monoclinic Cu2 Ga7 Y3 in #12, substitutional Si impurity at the Ga site (7-fold site), on 1 of 21 sublattice sites / GGA-PBEsol / energy of substitution 0.1 eV